Compound  Space group  System  Theory  Remark  Surface energy [J/m²]  expt.
GaBP2  R3m  (11-20) surface, 7.0 Å film  MACE-MPA-0 (machine-learned potential)  -  0.43  -
NiTiSi2 (001)  Pmmn, #59  14.5 Å thick  PBEsol  -  1.38  -
tetrataenite (FeNi)  -  (101) surface plane, 12.3 Å thick  revPBE  doubtful: it includes the strain energy of another functional's geometry  1.98  -
RuSrBaO4 (100)  I4mm, #107  7.8 Å thick  PBEsol  -  1.03  -
MoW2Si6 (110)  Fmmm, #69  7.8 Å thick  PBE  doubtful: it includes the strain energy of another functional's geometry  2.55  -
PtPdNa4As4 (100)  C2/m, #12  6.8 Å thick  MACE-MPA-0 (machine-learned potential)  -  0.27  -
ZrSiC2 (11-20)  P3m1, #156  8.3 Å thick  PBE  doubtful: it includes the strain energy of another functional's geometry  1.15  -
Si2CGe (11-20)  R3m, #160  10.0 Å thick  PBE+D3(BJ)  doubtful: it includes the strain energy of another functional's geometry  0.67  -
In3AsSb2 (10-10)  P-3m1, #164  14.2 Å thick  MACE-MPA-0 (machine-learned potential)  -  0.35  -
Al5Co2 (100)  C2/m, #12  11.1 Å thick  PET-OMat-S (machine-learned potential)  -  1.37  -
SnCu3 (0001)  P63/mmc, #194  8.4 Å thick  r²SCAN+SOC  doubtful: it includes the strain energy of another functional's geometry  1.02  -
cubic barium chloride (111)  -  12.8 Å thick  PBEsol  -  0.20  -
FeCo (001)  P2/c, #13  5.7 Å thick  MEAM (force field)  -  2.37  -
fluorite-type scandium dihydride (110)  Fm-3m, #225  10.0 Å thick  WC  doubtful: it includes the strain energy of another functional's geometry  1.40  -
scandium(III) selenide (010)  Pnma, #62  3.8 Å thick  PBE  -  0.23  -
β-silicon nitride (0001)  -  7.3 Å thick  LDA  doubtful: it includes the strain energy of another functional's geometry  3.07  Si3N4 (phase not stated): mean surface energy 1.8 J/m² (powder, clean, not oxidised)
IrRu (110)  P4/mmm, #123  5.7 Å thick  PBE  -  3.11  -
Al2Tl2AuCo (11-20)  R-3m, #166  4.2 Å thick  r2SCAN  doubtful: it includes the strain energy of another functional's geometry  0.93  -
B2 TiRu  Pm-3m  (110) surface, 10.8 Å film  r²SCAN+rVV10  doubtful: it includes the strain energy of another functional's geometry  3.09  -
Ga2SbBi (11-20)  R3m, #160  8.9 Å thick  PBE  -  0.36  -
beta-tin-type InSb  I-4m2  (100) surface, 8.7 Å film  PBEsol+D3(BJ)  doubtful: it includes the strain energy of another functional's geometry  0.80  -
MgPbSe2 (11-20)  R-3m, #166  8.1 Å thick  PET-OMat-S (machine-learned potential)  -  0.29  -
TiGeO4 (010)  Cmmm, #65  13.0 Å thick  PBE  -  0.72  -
bcc Fe  Im-3m  (110) surface, 16.0 Å film  EAM (force field)  -  1.43  Fe (Im-3m): mean surface energy 2 J/m²
L12 Zn3Ti (111)  Pm-3m, #221  8.9 Å thick  RPBE  doubtful: it includes the strain energy of another functional's geometry  1.56  -
In3N2As (100)  Imm2, #44  7.5 Å thick  LDA  doubtful: it includes the strain energy of another functional's geometry  0.96  -
WC-type molybdenum monocarbide (11-20)  -  8.7 Å thick  PET-OMat-S (machine-learned potential)  -  3.46  -
rubidium germanium chloride (100)  P21/m, #11  21.9 Å thick  PBE+D3(BJ)  doubtful: it includes the strain energy of another functional's geometry  0.23  -
barium tungstate (110)  I41/amd, #141  11.3 Å thick  PBE  -  0.46  -
Cu2NiPt (010)  C2/m, #12  5.3 Å thick  optB88-vdW  doubtful: it includes the strain energy of another functional's geometry  2.31  -
ordered TiSi0.5Ge1.5 (100)  C2, #5  4.3 Å thick  PBEsol  -  1.45  -
silicon carbide (100)  Pmma, #51  7.5 Å thick  Tersoff (force field)  -  0.90  SiC (phase not stated): mean surface energy 2.8 J/m² (ceramic)